Calculated properties

## α-cristobalite SiO2(101) with 4.9 single silanols per nm², band of the bend of OH bonded to Hf and Si (one mode per cell) at the reacting site after the step O-HfCl3* + H2 → O-HfHCl2* + HCl (earlier: HfCl4 binds at O-H and loses Cl as HCl), 1.6 nm² cell
HSE06-D3(BJ) results
remark: not checked against measurements; the product may have lower forms
infrared intensity (per cell, field normal to the surface): 180 km/mol

## bare β-Si3N4(0001), band of the rock of CH3 bonded to C (mixed with the rock of CH2 bonded to C and N; the 3rd highest in wavenumber of 3 such; one mode per cell) at the reacting site after the step Hf(NEtMe)4 → Hf(NEtMe)3* + NEtMe*, 1.5 nm² cell
PBEsol results
remark: not checked against measurements; the product may have lower forms
infrared intensity (per cell, field normal to the surface): 0.1 km/mol